Calculated properties

compound & symmetry & case & method & result \\
\hline
double perovskite tricalcium tungstate & - & (100) in-plane biaxial strain of -1.2% & PET-OMat-S (machine-learned potential) & lowest q = 0 optical phonon frequency ν$_{opt}$ (minus sign if imaginary) 80.47 cm-1 \\
EuAg$_{3}$Ga & I4mm & - & PBEsol+U & magnetic moment 1.46 Bohr magnetons per atom \\